Calculated properties

crystal, space group, case, theory, result
AlHf₂Zn, #47, -, r²SCAN, heat of formation -0.28 eV per atom
ClCu₄I₃, #215, under biaxial strain of -1% in the (001) plane, GFN1-xTB (tight binding), volume 27.2 Å^3/atom